DFT results

| formula | system | theory | remark | result |
|---|---|---|---|---|
| hydrogen interstitial (H_i) in amorphous In-Ge oxide with In:Ge = 5:1 | 155-atom cell, configuration 1 | HSE06 (relaxed in HSE06) + transition-state theory with r2SCAN prefactors | a learned potential made the glass; the activation energy is too high, to judge by measurements on In-Ga-Zn oxides | E_a from an Arrhenius fit of the defect diffusivity over 100–400 °C, charge state +1 0.74 eV; log D_0 (base 10, D_0 in cm²/s) from the Arrhenius relation D = D_0 exp(-E_a/kT), q = +1, 100 to 400 °C -2.5 |
| hydrogen interstitial (H_i) in amorphous In-Ti oxide with In:Ti = 5:1 | 155-atom cell, configuration 1 | HSE06 (relaxed in HSE06) + transition-state theory with r2SCAN prefactors | a learned potential made the glass; the activation energy is too high, to judge by measurements on In-Ga-Zn oxides; the highest saddle's energy is only estimated | E_a from an Arrhenius fit of the defect diffusivity over 100–400 °C, charge state +1 1.31 eV; log D_0 (base 10, D_0 in cm²/s) from the Arrhenius relation D = D_0 exp(-E_a/kT), q = +1, 100 to 400 °C -0.9 |
| hydrogen interstitial (H_i) in amorphous In-Si oxide with In:Si = 5:1 | 155-atom cell, configuration 6 | HSE06 + transition-state theory with r2SCAN prefactors | a learned potential made the glass; the activation energy is too high, to judge by measurements on In-Ga-Zn oxides | E_a from an Arrhenius fit of the defect diffusivity over 100–400 °C, charge state +1 1.55 eV; log D_0 (base 10, D_0 in cm²/s) from the Arrhenius relation D = D_0 exp(-E_a/kT), q = +1, 100 to 400 °C -1.5 |
| interstitial hydrogen in low-density amorphous InGaZnO₄ (4.75 g/cm³) | 168-atom cell, configuration 7 | HISS + transition-state theory with r2SCAN prefactors | a learned potential made the glass; the activation energy is too high, to judge by measurements | E_a from an Arrhenius fit of the defect diffusivity over 100–400 °C, charge state +1 1.40 eV; log D_0 (base 10, D_0 in cm²/s) from the Arrhenius relation D = D_0 exp(-E_a/kT), q = +1, 100 to 400 °C -2.0 |
| hydrogen interstitial (H_i) in amorphous In-Si oxide with In:Si = 14:1 | 152-atom cell, configuration 4 | HISS + transition-state theory with r2SCAN prefactors | a learned potential made the glass; the activation energy is too high, to judge by measurements on In-Ga-Zn oxides | E_a from an Arrhenius fit of the defect diffusivity over 100–400 °C, charge state +1 1.11 eV; log D_0 (base 10, D_0 in cm²/s) from the Arrhenius relation D = D_0 exp(-E_a/kT), q = +1, 100 to 400 °C -1.2 |
| missing oxygen atom in amorphous In-Ga-Zn oxide with In, Ga and Zn in the atomic ratio 3:1:1 | 168-atom cell, configuration 7 | r2SCAN + transition-state theory | a learned potential made the glass; not checked against measurements; corrected for the glass's own relaxation | E_a from an Arrhenius fit of the defect diffusivity over 100–400 °C, charge state +2 1.18 eV; log D_0 (base 10, D_0 in cm²/s) from the Arrhenius relation D = D_0 exp(-E_a/kT), q = +2, 100 to 400 °C -0.4 |